{"compound": "Li5PaO5", "space_group": "C2/m", "method": "r²SCAN shifted to the HSE06 gap", "refractive index n for 589 nm light polarised at 16° to the c axis": 1.79, "index of refraction along b at a wavelength of 589 nm": 1.80, "real part of the refractive index at 589 nm with the electric field 37° off the a axis": 1.83}
{"compound": "Cs5AuO2(CO3)", "space_group": "Pmm2", "method": "r²SCAN+rVV10 shifted to the HSE06 gap", "a-axis refractive index at 589 nm": 1.69, "index of refraction along b at a wavelength of 589 nm": 1.85, "refractive index n in the crystallographic c direction at λ = 589 nm": 1.74}